According to r2SCAN+rVV10, C14H16CuF6N8O6S2 in P-1 has a magnetic moment of 0.02 Bohr magnetons per atom.

According to DFT (r2SCAN), Y<sub>2</sub>MnCo in #38 has a magnetic moment of 0.00 Bohr magnetons per atom.

According to DFT (r2SCAN), Mn<sub>2</sub>GaS<sub>4</sub> in #227 has a magnetic moment of 1.28 Bohr magnetons per atom.

At the DFT (r2SCAN) level, WNi<sub>3</sub>Rh<sub>4</sub> in #51 shows a magnetic moment of 0.33 Bohr magnetons per atom.

According to DFT (r2SCAN), Y<sub>3</sub>ScSn<sub>2</sub> in #72 has a magnetic moment of 0.02 Bohr magnetons per atom.

At the DFT (r2SCAN) level, La<sub>13</sub>Ag<sub>2</sub> in #2 shows a magnetic moment of 0.00 Bohr magnetons per atom.

According to DFT (r2SCAN), HfV<sub>14</sub>W in #65 has a magnetic moment of 0.00 Bohr magnetons per atom.

At the r2SCAN+U level, Ni<sub>3</sub>OF<sub>5</sub> in #38 shows a magnetic moment of 0.00 Bohr magnetons per atom.

At the DFT (r2SCAN) level, Ti<sub>5</sub>Mn<sub>4</sub> in #164 shows a magnetic moment of 0.37 Bohr magnetons per atom.

At the DFT (r2SCAN) level, CsRe(CN)3 in Fm-3m shows a magnetic moment of 0.00 Bohr magnetons per atom.

At the DFT (r2SCAN) level, LiSrAmTeO<sub>6</sub> in #7 shows a magnetic moment of 0.60 Bohr magnetons per atom.

At the DFT (r2SCAN) level, Sc4MnRu5 in P4/mmm shows a magnetic moment of 0.00 Bohr magnetons per atom.

According to r2SCAN+rVV10, MnTa<sub>2</sub>S<sub>6</sub> in #12 has a magnetic moment of 0.00 Bohr magnetons per atom.

According to DFT (r2SCAN), Ce<sub>4</sub>CNH<sub>2</sub> in #10 has a magnetic moment of 0.00 Bohr magnetons per atom.

At the r2SCAN+rVV10 level, KBa3US6 in R-3c shows a magnetic moment of 0.00 Bohr magnetons per atom.

At the r2SCAN+rVV10 level, Na3Ca2NpSe6 in C2/m shows a magnetic moment of 0.00 Bohr magnetons per atom.

At the r2SCAN+rVV10 level, OsI2F6 in P-1 shows a magnetic moment of 0.00 Bohr magnetons per atom.

At the DFT (r2SCAN) level, ScHf2Al3 in Imma shows a magnetic moment of 0.10 Bohr magnetons per atom.

At the r2SCAN+rVV10 level, UI4Br in P-1 shows a magnetic moment of 0.00 Bohr magnetons per atom.

At the DFT (r2SCAN) level, La<sub>2</sub>MnPt<sub>3</sub>Ge<sub>4</sub> in #115 shows a magnetic moment of 0.00 Bohr magnetons per atom.

According to DFT (r2SCAN), Ba<sub>4</sub>GeP in #123 has a magnetic moment of 0.17 Bohr magnetons per atom.

At the DFT (r2SCAN) level, Pu<sub>3</sub>Au<sub>4</sub>Al<sub>2</sub> in #12 shows a magnetic moment of 0.00 Bohr magnetons per atom.

According to DFT (r2SCAN), LiCa<sub>2</sub>RuO<sub>6</sub> in #14 has a magnetic moment of 0.10 Bohr magnetons per atom.

According to DFT (r2SCAN), Ti<sub>6</sub>MoCo<sub>5</sub> in #71 has a magnetic moment of 0.25 Bohr magnetons per atom.